Computed values

MgZrO3 in R3c
functional: HSE06
theoretical minimum direct band gap: 6.46 eV

Ti2NbSb in P4/mmm, (110)-oriented surface
functional: GGA-PBEsol
surface energy σ: 1.5 J m-2

Y3MoO7 in C2221
functional: r2SCAN+U
remark: the magnetic order is undecided
net magnetic moment μ: 0.1 μB/atom

SnSbTe3 in P21/m
functional: r2SCAN+rVV10
enthalpy of formation: -0.2 eV atom⁻¹

Sn2Te3 in R-3m
functional: HSE06+D3
remark: without scattering by electrons; metallic, and in good metals electrons carry most of the heat; the lattice part leaves out scattering by electrons, so may be too high
a-axis lattice thermal conductivity at 300 K (BTE, HSE06): 2.68 W m⁻¹ K⁻¹
HSE06-BTE κl ∥ b at 300 K: 2.68 W m⁻¹ K⁻¹
κL along c at 300 K (HSE06, phonon BTE): 1.82 W m⁻¹ K⁻¹
highest principal lattice thermal conductivity at 300 K from the Peierls–Boltzmann equation with the HSE06 hybrid functional: 2.68 W m⁻¹ K⁻¹
mean lattice contribution to the thermal conductivity at 300 K with all elements monoisotopic (Boltzmann equation, HSE06): 2.43 W m⁻¹ K⁻¹

Ba7Nb4MoO20 in P3m1, (10-10)-oriented surface
functional: r2SCAN+rVV10
surface energy σ: 1.0 J m-2

fluorite CaF2
functional: r2SCAN0
net magnetic moment μ: 0.0 μB/atom

BiPt2Te3 in P-3m1
functional: r2SCAN+rVV10
net magnetic moment μ: 0.0 μB/atom